Simulation summary

Within r2SCAN+rVV10, a sheet of Ge4Se3Te in P21/m (2 layers) is found to have a CBM depth below vacuum of 3.6 eV. The (110) surface of CrCu8 in I4/mmm (10.8 Å film) was studied in hybrid DFT (HSE06), where its calculated VBM–CBM gap equals 0.0 eV. The (100) surface of FrCdP in P4/nmm (20.2 Å thin film) was studied in hybrid DFT (HSE06), where its CBM depth below vacuum equals 2.5 eV. Within PET-OMat-S (machine-learned potential), the (100) surface of Pd2Au3In8 in Cmmm (9.2 Å thin film) is found to have a surface energy of 0.4 J/m².